DFT results

compound, space group, case, functional, cell parameter a [Å], b lattice parameter [Å], lattice constant c [Å], average of the 2 shortest interatomic distances from the doping site [Å], volumetric strain based on volume per atom [%]
AsS, C2/m, "Br substituting for S, 1 in 24", rVV10, 13.00, 3.507, 4.366, 2.711, 1.377